Simulation summary

## PbSi$_{4}$C$_{7}$ (No. 174), at 2 GPa
PBE+D3(BJ) results
theoretical band gap E$_{g}$: 0.27 eV

## V$_{4}$LiNaO$_{8}$ (No. 216), on the lattice of NaLiTi4O8
DFT-PBE results
theoretical band gap E$_{g}$: 0.00 eV

## Al$_{2}$InBP$_{4}$ (No. 156)
MS2 results
theoretical band gap E$_{g}$: 0.64 eV

## La$_{2}$BiTiO$_{6}$ (No. 146)
LAK results
theoretical band gap E$_{g}$: 1.23 eV

## SeS$_{2}$ (No. 5), P1 order with 67% unlike pairs
GW (G0W0 from PBE) results
theoretical band gap E$_{g}$: 2.16 eV

## Sc$_{4}$AlN$_{5}$ (No. 166)
DFT-PBEsol results
remark: doubtful: the gap is so narrow that the bands may be crossed or inverted
theoretical band gap E$_{g}$: 0.06 eV

## HfTa2TiSi4 (Pmmm), at 20 GPa
DFT-PBEsol results
theoretical band gap E$_{g}$: 0.00 eV

## h-MgO (P63/mmc), -2.4% biaxial strain in the (11-20) plane
GW (G0W0 from PBE) results
theoretical band gap E$_{g}$: 5.65 eV
expt.: unstrained MgO (phase not stated): band gap = 7.8 eV (bulk value, approximate)